At the DFT (r2SCAN) level, a neutral Pt vacancy (VPt) in half-Heusler HoPtSb (remark: 4f moments left out) shows a M_tot(with vacancy) − M_tot(pristine) of 0.00 Bohr magnetons.
According to r²SCAN+rVV10, Y2Cu2Ag (P4/mbm) has a volume of 20 A^3/atom.
According to rev-vdW-DF2, Ni(ClO4)2 (R-3) has a theoretical minimum direct band gap of 1.46 eV.
According to DFT (r2SCAN), SrAl₂Ge₂O₈ (C2/c) has a formation energy of -2.7 eV/atom.
According to DFT (r2SCAN), a (100)-oriented murdochite-type Ni₆MnO₈ surface has a H adsorption energy at an anion site of -0.63 eV.
At the hybrid DFT (HSE06) level, ZnBe2Se3 (Fdd2) shows a theoretical minimum direct band gap of 3.51 eV.
According to DFT (r2SCAN), CaFe₂SiC (Cmcm) has a density of 4.71 g/cm3, a ΔE vs. competing phases of 140 meV/atom, an E_coh of 4.89 eV/atom and a total DOS at the Fermi energy of 0.44 per eV per atom.
According to G₀W₀@r²SCAN (with r²SCAN's spin-orbit coupling added), Ag₂CdSiTe₂Se₂ (C2) has a theoretical spin-orbit-corrected G0W0 minimum direct gap of 1.31 eV and a theoretical direct QP gap minus fundamental QP gap (G_0W_0, SOC included) of 0.00 eV.
At the DFT (r2SCAN) level, AuCu3-type UGe3 (Pm-3m) shows a lowest E_f (antisite pair) of 4.07 eV.
According to r²SCAN+rVV10, ordered KTe₀.₅S₁.₅ (Pnma) has a total magnetic moment per atom of 0.0 Bohr magnetons per atom.
At the DFT (r2SCAN) level, Hf3NbFe8 (P3m1) shows a formation energy of -0.2 eV/atom.
According to the study of doping limits (r²SCAN+rVV10, against HSE06's band edges), InSbSe₃ (R3m) has a CBM energy minus n-type Fermi-level pinning energy of 0.22 eV and a p-type doping limit above the VBM of -0.30 eV.
At the DFT (r2SCAN) level, MnFeAs (P-62m) shows a bulk modulus K of 84 GPa.
According to hybrid DFT (HSE06), lithium scandate (I4₁/amd) has a theoretical minimum direct band gap of 5.75 eV.
According to hybrid DFT (HSE06), Th₃RuTe₂ (Cmcm) has a theoretical bandgap of 0.0 eV.
According to DFT (r2SCAN), Ba2BiSbO6 (R-3) has a formation energy of -2.2 eV/atom.
At the DFT (PBEsol) level, Hf4N3 (R3m) shows a formation energy of -1.6 eV/atom.
According to a search for surface states (r²SCAN), wurtzite-derived beryllium silicon nitride (remark: may differ on a face or cut of like energy) has a theoretical surface E_g with a semi-local functional of 4.20 eV.
At the DFT (r2SCAN) level, a (101)-oriented GdPdAl surface (Pnma) shows a vacuum work function of 2.9 eV.
According to DFT (r2SCAN), CeMgCu₂ (P6₃/mmc) (remark: the magnetic order is undecided) has a maximum on-site magnetic moment of 0.87 Bohr magnetons, a μ_0M of 0.00 T, an absolute spin polarisation at the Fermi level of 0.00 % and a lowest energy among non-FM spin configurations, referenced to FM of -1 meV per magnetic atom.
According to DFT (r2SCAN), low quartz (silica) has a density of 2.64 g/cm3 and an E_coh of 6.47 eV/atom. Experiment gives it a density of 2.65 g/cm³ (β-quartz (low-temperature, trigonal), 298 K) and a cohesive energy of 1851 kJ/mol (quartz, 0 K).
According to DFT (r2SCAN), chalcopyrite copper indium diselenide has a formation energy of -0.6 eV/atom. In experiments on it, the formation enthalpy is -200 kJ/mol.
According to r²SCAN+rVV10, NbNiSi (Pnma) has a bulk modulus K of 226 GPa.
At the HSEsol level, PbMg₁₂Cd₃Te₁₆ (I4̄3m) shows a total magnetic moment per atom of 0.0 Bohr magnetons per atom.